Calculated properties

ωB97X-D3(BJ) gives the saddle point for the gas-phase RuOF4 + HBr → RuOBrF3 + HF protonolysis reaction (singlet path) a H-F distance (forming bond) of 1.46 Å and a H-F Mayer bond order (forming bond) of 0.16.

ωB97X-D3(BJ) predicts that the reactant complex of the gas-phase protolysis Al(CH3O)2F + CH3OH → Al(CH3O)3 + HF (singlet) has a H-F distance (bond that the reaction forms) of 3.28 Å and a H-F Mayer bond order (bond that the reaction forms) of 0.00.

ωB97X-D3(BJ) predicts that the transition state of the gas-phase protolysis SiFI3 + HI → SiI4 + HF (singlet path) has a H-F distance (forming bond) of 1.05 Å and a H-F Mayer bond order (forming bond) of 0.60.

ωB97X-D3(BJ) gives the transition state of the gas-phase protolysis RhF6 + CH3OH → Rh(CH3O)F5 + HF (doublet path) (remark: spin-contaminated) a H-F distance (forming bond) of 0.94 Å and a H-F Mayer bond order (forming bond) of 0.91.

ωB97X-D3(BJ) predicts that the transition state of the gas-phase protolysis Rh(NH2)F5 + NH3 → Rh(NH2)2F4 + HF (quartet path) has a H-F distance (forming bond) of 0.98 Å and a H-F Mayer bond order (forming bond) of 0.81.

ωB97X-D3(BJ) predicts that the saddle point for the gas-phase MoO2F2 + H2O2 → MoO2(OOH)F + HF protonolysis reaction (singlet path) has a H-F distance (forming bond) of 1.17 Å and a H-F Mayer bond order (forming bond) of 0.46.